| crystal | system | theory | remark | permeation energy barrier ΔE_perm (top of the easiest pathway through the glass, with the free gas as zero) [eV] | ETS − E_min for diffusion (TS: highest point of the easiest path through the glass, min: lowest-energy site) [eV] |
|---|---|---|---|---|---|
| compacted amorphous SiO2 | one CO2 molecule, at the migration bottleneck of one glass model, inside a ring with 9 Si and 9 O members, centred 1.95 Å from the nearest atom before gas insertion, tightest contact 2.35 Å from guest C to host O | r2SCAN on r2SCAN+rVV10 geometries | not checked against measurements; the glass is a bond-switching model | 1.67 | 1.60 |